Computed values

r²SCAN+D3(BJ) predicts that Cu2In3 (P-3m1) has a density of states within about 0.4 eV of the Fermi level of 0.326 states/eV per atom. PBEsol gives Sr4MnRe3Si4 (I-42m) (remark: not the ground state) a density of states within about 0.4 eV of the Fermi level of 0.723 states/eV per atom, a spin polarisation near the Fermi level of -2.37 %, a shear modulus (Hill average) of 24.44 GPa, a Young's modulus (Hill average) of 58.70 GPa, a highest zone-centre vibration of the computed cell of 361.6 cm⁻¹ and a largest spin moment on one atom of 2.898 μB. LDA gives an As atom occupying a Nb lattice site in A15 Nb3Te (8.33% As) a density of states within about 0.4 eV of the Fermi level of 0.630 states/eV per atom. TASK predicts that CoAg3Ti2Al2 (C222) has a density of states within about 0.4 eV of the Fermi level of 0.541 states/eV per atom.